The reaction NiCp2 → Ni(C5H5)* + C5H5* (NiCp2 = bis(cyclopentadienyl)nickel) at a full inhibitor layer of butanethiol (bound by BuSH → C4H9S* + ½ H2; 5.6 per nm²), less one molecule per cell, on bare TiN(100) (1.78 nm² cell, gas at 10 Pa) was studied in transition-state theory on r2SCAN+rVV10 (remark: not checked against measurements; from a constrained structure, not a true saddle; the final products' energy is unknown; the inhibitors move aside, over an unknown barrier; the reference layer relaxed to a lower form; with estimated vibrations), where its log₁₀ of the net reaction rate per surface site (s⁻¹) at 150 °C, side reactions ignored equals -46.7, its log₁₀ of the net reaction rate per surface site (s⁻¹) at 250 °C, side reactions ignored equals -37.8 and its log₁₀ of the net reaction rate per surface site (s⁻¹) at 350 °C, side reactions ignored equals -31.6.
Within optB88-vdW//r2SCAN+rVV10, the reaction Mo(NMe2)4 → C8H23MoN4* + H* (by C-H scission; Mo(NMe2)4 = tetrakis(dimethylamido)molybdenum) on Ru(0001) surface covered by disordered RuO$_{2}$ with 3.8 OH/nm² (Ru native-oxide model) (1.57 nm² surface unit cell) (remark: not checked against measurements; a structure isn't fully relaxed; its electronic state is in doubt; one patch of a glass that a learned potential made) is found to have a ΔE$_{rxn}$ (separated reactants → adsorbed products, surface annealed) of -2.97 eV.
Within ωB97M-V//r2SCAN+rVV10, the reaction O-H* + NiCp2 → O-Ni(C5H5)* + CpH (NiCp2 = bis(cyclopentadienyl)nickel) at a full inhibitor layer of (dimethylamino)trimethylsilane (bound by SiMe3(NMe2) + H* → SiC3H9* + C2H7N; 2.8 per nm²), less one molecule per cell, on amorphous SiO2 with 4.1 OH per nm² (1.45 nm² cell) (remark: not checked against measurements; one patch of a glass that a learned potential made; the slab has a lower form) is found to have a transition-state energy relative to the separated reactants of 0.58 eV, an E$_{a}$ from the adsorbed state of 1.35 eV, a reaction energy from the separated reactants to the adsorbed products of -0.04 eV and a ΔE$_{r}$ for non-interacting reactants going to non-interacting products of 0.50 eV.
H2 adsorbed on OH-terminated a-HfO$_{2}$ (6.7 groups/nm²) with WCl$_{5}$ dissociatively chemisorbed as WCl$_{4}$* + Cl* (1.19 nm² surface unit cell) was studied in r2SCAN+rVV10 (remark: one patch of a glass that a learned potential made), where its adsorption-induced dipole moment per cell, positive if its positive end points away from the surface equals 0.03 e Å, its zero-point correction to the adsorption energy, ΔE$_{ZPE}$ equals 0.06 eV and its ΔS$_{ads}$ (harmonic, 250 °C, 1 bar) equals -78 J/(mol K).
Within transition-state theory on optB88-vdW//r2SCAN+rVV10, HfCl4 adsorbed on a full inhibitor layer of 1-octanethiol (bound by OctSH → C8H17S* + ½ H2; 5.7 per nm²), less one molecule per cell, on clean Ru(0001) (1.57 nm² surface unit cell) (remark: not checked against measurements; it binds more strongly between the inhibitors; rates may be too high at low temperature; the reference layer relaxed to a lower form; with estimated vibrations) is found to have a log10 k$_{des}$ (k$_{des}$ in s⁻¹) for desorption of the intact molecule at 150 °C of 12.1 and a log10 k$_{des}$ (k$_{des}$ in s⁻¹) for desorption of the intact molecule at 250 °C of 13.0.
The reaction MoH2(C5H5)* + H2 → MoH3* + CpH on AlN(0001), with NH2 on three in four of the top Al atoms and NH3 on the rest, carrying the product of N-H* + MoCp2H2 → N-MoH2(C5H5)* + CpH (1.00 nm² cell, gas at 10 Pa) was studied in transition-state theory on optB88-vdW//r2SCAN+rVV10 (remark: not checked against measurements; a higher saddle may lie on the way; a spin crossing wasn't calculated; the polar slab has an unscreened field; the precursor's own reaction is doubtful; the product can fall back, so it assumes a further step that takes 1 s), where its log₁₀ of the net reaction rate per surface site (s⁻¹) at 150 °C, side reactions ignored equals -13.5, its log₁₀ of the net reaction rate per surface site (s⁻¹) at 250 °C, side reactions ignored equals -12.0, its log₁₀ of the net reaction rate per surface site (s⁻¹) at 350 °C, side reactions ignored equals -11.6 and its log₁₀ of the net reaction rate per surface site (s⁻¹) at 450 °C, side reactions ignored equals -9.2.
Within transition-state theory on r2SCAN+rVV10, bis(ethylcyclopentadienyl)ruthenium adsorbed on a full inhibitor layer of aniline (bound by aniline → C6H6N* + ½ H2; 3.9 per nm²), less one molecule per cell, on clean Cu(100) (1.01 nm² surface unit cell) (remark: not checked against measurements; crowded by its periodic images; with estimated vibrations) is found to have a molecular desorption activation energy from the local Arrhenius slope at 250 °C of 0.84 eV, a log10 of the pre-exponential for desorption of the adsorbed molecule without reaction, in s⁻¹, at 250 °C of 18.2, a log10 k$_{des}$ (k$_{des}$ in s⁻¹) for desorption of the intact molecule at 150 °C of 8.2, a log10 k$_{des}$ (k$_{des}$ in s⁻¹) for desorption of the intact molecule at 250 °C of 10.1 and a log10 k$_{des}$ (k$_{des}$ in s⁻¹) for desorption of the intact molecule at 350 °C of 11.4.
(2,4-dimethylpentadienyl)(ethylcyclopentadienyl)ruthenium adsorbed on amorphous WO3 with 4.1 OH per nm² (a model of tungsten's native oxide) (1.46 nm² cell) was studied in rev-vdW-DF2//r2SCAN+rVV10 (remark: not checked against measurements; one patch of a glass that a learned potential made), where its energy of molecular adsorption, with negative values meaning bound equals -0.92 eV.
The reaction O-H* + TiCl4 → O-TiCl3* + HCl at a full inhibitor layer of (dimethylamino)trimethylsilane (bound by SiMe3(NMe2) + H* → SiC3H9* + C2H7N; 3.4 per nm²), less one molecule per cell, on a-TiO$_{2}$ with a surface OH coverage of 4.1 per nm² (1.46 nm² periodic slab, gas held at 10 Pa) was studied in transition-state theory on HSE06-D3(BJ)//r2SCAN+rVV10 (remark: not checked against measurements; one patch of a glass that a learned potential made; with estimated vibrations), where its log₁₀ of the net reaction rate per surface site (s⁻¹) at 150 °C, side reactions ignored equals 3.3, its log₁₀ of the net reaction rate per surface site (s⁻¹) at 250 °C, side reactions ignored equals 3.2 and its log₁₀ of the net reaction rate per surface site (s⁻¹) at 350 °C, side reactions ignored equals 2.6.
The reaction MoO2(acac)2 → C10H13MoO6* + H* (by C-H scission; MoO2(acac)2 = bis(acetylacetonato)dioxomolybdenum) at a full inhibitor layer of acetylacetone (enol) (bound by Hacac → C5H7O2* + ½ H2; 2.7 per nm²) on bare W(110) (1.48 nm² cell, gas at 10 Pa) was studied in transition-state theory on rev-vdW-DF2//r2SCAN+rVV10 (remark: not checked against measurements; assumes that the H is carried off; with estimated vibrations), where its log₁₀ of the net reaction rate per surface site (s⁻¹) at 150 °C, side reactions ignored equals -12.7, its log₁₀ of the net reaction rate per surface site (s⁻¹) at 250 °C, side reactions ignored equals -11.4 and its log₁₀ of the net reaction rate per surface site (s⁻¹) at 350 °C, side reactions ignored equals -10.5.
Within transition-state theory on r2SCAN+rVV10, MoOCl4 adsorbed on Ge(100)-(2×1) with two H per dimer, one on each dimer atom (1.28 nm² periodic slab, gas held at 10 Pa) (remark: not checked against measurements; an electron probably moves on adsorption) is found to have a log10 θ$_{eq}$ of the intact molecule at 250 °C, neglecting reactions of -3.7.
Within optB88-vdW//r2SCAN+rVV10, the reaction [C4H9S]* + Al(iBu)3 → iBu* + [C4H9S]Al(iBu)2 (Al(iBu)3 = triisobutylaluminium) at a full inhibitor layer of butanethiol (bound by BuSH → C4H9S* + ½ H2; 5.9 per nm²) on bare Mo(110) (1.54 nm² cell) (remark: not checked against measurements; an inhibitor lifts off the surface, over an unknown barrier; from a constrained structure, not a true saddle) is found to have a transition-state energy relative to the separated reactants of 5.26 eV and an E$_{a}$ from the adsorbed state of 6.21 eV.
Bis(ethylcyclopentadienyl)ruthenium adsorbed on hydroxylated wz-ZnO(0001) slab with a bridging OH surface density of 5.6 nm⁻² (1.08 nm² surface unit cell) was studied in transition-state theory on rev-vdW-DF2//r2SCAN+rVV10 (remark: not checked against measurements; the polar slab has an unscreened field), where its molecular desorption activation energy from the local Arrhenius slope at 250 °C equals 0.76 eV, its log10 k$_{des}$ (k$_{des}$ in s⁻¹) for desorption of the intact molecule at 150 °C equals 8.7, its log10 k$_{des}$ (k$_{des}$ in s⁻¹) for desorption of the intact molecule at 250 °C equals 10.4, its log10 k$_{des}$ (k$_{des}$ in s⁻¹) for desorption of the intact molecule at 350 °C equals 11.6 and its log10 k$_{des}$ (k$_{des}$ in s⁻¹) for desorption of the intact molecule at 450 °C equals 12.4.
The reaction Si-H* + Ru(dmbd)(CO)3 → Si-Ru(CO)3(dmbd·H)* (Ru(dmbd)(CO)3 = tricarbonyl(2,3-dimethylbutadiene)ruthenium) on β-Si$_{3}$N$_{4}$(0001) slab with coverages of 6.0 nm⁻² for Si-H and 6.0 nm⁻² for NH (1.50 nm² periodic slab, gas held at 10 Pa) was studied in transition-state theory on ωB97M-V//r2SCAN+rVV10 (remark: r2SCAN+rVV10 missed its lab check on sticking probabilities; the product can fall back, so it assumes a further step that takes 1 s; with estimated vibrations), where its log₁₀ of the net reaction rate per surface site (s⁻¹) at 150 °C, side reactions ignored equals -20.3, its log₁₀ of the net reaction rate per surface site (s⁻¹) at 250 °C, side reactions ignored equals -19.1, its log₁₀ of the net reaction rate per surface site (s⁻¹) at 350 °C, side reactions ignored equals -18.3 and its log₁₀ of the net reaction rate per surface site (s⁻¹) at 450 °C, side reactions ignored equals -17.6.